## (0001) face of wurtzite-structure ZnO after hydroxylation, carrying 5.6 OH bridges per nm², surface Zn atom (bonded to 3 O, and to N of the adsorbate; 1.2 Å below the adsorbate-free surface's top heavy atom; one of 2 alike) beside the adsorbed product of the step OH* + NH3 → NH2* + H2O, at a coverage of 0.92/nm²
HSE06 ΔSCF on r2SCAN+rVV10 geometries results
remark: the slab has an unscreened polarization field; the slab's own field lowers the top's lines by roughly 0.2 eV against the substrate's; its calibration, in a metal, may not carry over; the product may have lower forms
E_B(Zn 2p3/2) (adsorbate-free surface E_vac = 0, calibrated to one experimental line): 1024.24 eV

## bulk SiGe (F-43m) in which 3.12% of the silicon sites are occupied by vanadium (impurity density 7.3×10²⁰ cm⁻³), atomically ordered alloy, neutral dopants on a regular lattice, r2SCAN cell of the dopant-free crystal, SOC off
LAK on r2SCAN geometries results
remark: not checked against measurements
mean energy of the majority-spin V d level in the valence band above the valence band edge: -0.58 eV
bottom of the majority-spin V d level in the valence band (above the valence band edge): -1.18 eV
top of the majority-spin V-d-derived valence-band states above the valence band maximum: -0.33 eV
occupation of the majority-spin V d level in the valence band: 100 %
share on V of the majority-spin V d level in the valence band: 56 %

## pristine (-111) facet of m-ZrO2, surface O atom (bonded to 2 Zr, and to Zr of the adsorbate; 0.1 Å above the adsorbate-free surface's top heavy atom) beside intact adsorbed Zr(NEtMe)4, at a coverage of 0.75/nm²
r2SCAN on r2SCAN+rVV10 geometries results
O Bader charge (ground state): -1.31 e
atoms-in-molecules (AIM) charge on O with the core vacancy present and its charge counted: -0.81 e

## hydroxylated monoclinic HfO2(-111) with terminal and bridging OH densities of 2.3 and 2.3 nm⁻² respectively, band of the Hf-O stretch of OH bonded to Hf (one mode per cell) at the reacting site after the step O-H* + O-Hf(OH)3* → (O)2Hf(OH)2* + H2O (earlier: HfCl4 binds at O-H and loses Cl as HCl, then H2O replaces the grafted group's Cl with OH, releasing HCl (three times)), 1.3 nm² supercell
r2SCAN+rVV10 results
remark: the product may have lower forms
d_avg of the bonds involved in the stretching mode: 1.934 Å
interatomic force constant along the bond axis, from the Cartesian Hessian: 24.7 eV/Å²